DFT results

According to LAK, monoclinic Ti$_8$C$_2$N$_3$ [C2/m] (P = 6 GPa) has a DOS within ~0.4 eV of E$_F$ of 0.485 states/eV per atom.